## LiGaCr4O8 (F-43m)
r2SCAN meta-GGA results
Weiss temperature: -283 K

## InCr3Te3 (P63/m)
r2SCAN meta-GGA results
Weiss temperature: -1320 K

## Sc$_{4}$SiSb (C2/c, No. 15)
r2SCAN meta-GGA results
Weiss temperature: 313 K

## La$_{5}$Ir$_{2}$O$_{12}$ (C2/m, No. 12)
r2SCAN meta-GGA results
Weiss temperature: 19 K
maximum magnon velocity: 32 km s⁻¹

## Y10Ga3As3 (P-62m)
r2SCAN meta-GGA results
Weiss temperature: 53 K

## TiZn (Pmma, No. 51)
r2SCAN meta-GGA results
Weiss temperature: 353 K

## strontium manganese iron phosphide SrMnFeP2 (I-4m2)
r2SCAN meta-GGA results
Weiss temperature: -2320 K

## EuGd2BeO5 (P21/c)
r²SCAN+U results
Weiss temperature: 17 K

## Ca$_{2}$Ir$_{3}$O$_{8}$ (C2/m, No. 12)
r2SCAN meta-GGA results
Weiss temperature: 62 K

## Hf2MoCo (Fm-3m)
r2SCAN meta-GGA results
remark: The state that began with all its spins parallel has lost its moments, and lies 31 meV per spin above this order in r2SCAN, which is far less than parallel spins do in the model. So its spins don't follow the model, and none of these values can be relied on
Weiss temperature: -483 K

## EuCuAs (P6$_{3}$/mmc, No. 194)
r²SCAN+U results
Weiss temperature: 16 K

## Sr$_{3}$Co$_{2}$NbO$_{9}$ (C2, No. 5)
r2SCAN meta-GGA results
Weiss temperature: 220 K